- a Si vacancy near the interface of SiO2 on 4H-SiC(1-100), 2.8 Å into the 4H-SiC from interface 1, at a site bonded to 4 C: HSE06 hybrid DFT (remark: one site in one model; this method missed its lab check) vertical level above valence band of 4H-SiC (charge -2 to -3) 3.26 eV, relaxation energy after the vertical transition (charge -2 to -3) 0.37 eV, vertical level above valence band of 4H-SiC (charge -3 to -2) 2.55 eV, relaxation energy after the vertical transition (charge -3 to -2) 0.34 eV, mass-weighted displacement ΔQ between the charge states (-2/-3) 0.9 amu^½ Å